First-principles data

Calculations on the gas-phase reaction Ba(iPrCp)2 → Ba(iPrCp) + iPrCp with a collision-limit estimate on CCSD(T)//PBE0-D3(BJ) (remark: not checked against measurements) yield a log₁₀ of the upper-bound high-pressure-limit rate coefficient in s⁻¹ at 200 °C of -20.0, a log₁₀ of the upper-bound high-pressure-limit rate coefficient in s⁻¹ at 300 °C of -12.8 and a log₁₀ of the upper-bound high-pressure-limit rate coefficient in s⁻¹ at 400 °C of -7.7.
With ωB97M-V/C-PCM//B3LYP-D4 with no outer waters and a literature proton hydration energy, we obtain for the aqueous half-reaction [Ni(OH)2(H2O)4]⁺ + e⁻ ⇌ [Ni(OH)2(H2O)4] (remark: the same calculation in ωB97M-V/SMD missed its lab check) a standard electrode potential relative to the standard hydrogen electrode (SHE) of 1.61 V.